At the rSCAN level, a neutral Zr-on-Fe antisite in C15 Fe$_{2}$Zr [Fd$\bar{3}$m] (24-atom supercell) shows a density of states within about 0.4 eV of the Fermi energy of 0.655 states/eV per atom, a spin polarisation near the Fermi level of -0.80 %, a total spin magnetic moment of the cell of 24.22 Bohr magnetons and a largest on-site spin moment of 2.195 Bohr magnetons. At the rev-vdW-DF2 level, a Cl-on-S substitution (next to 3 Ta) in hexagonal MoTaS$_{4}$ [P$\bar{6}$m2] (1/16 substitution) shows a density of states within about 0.4 eV of the Fermi energy of 0.247 states/eV per atom.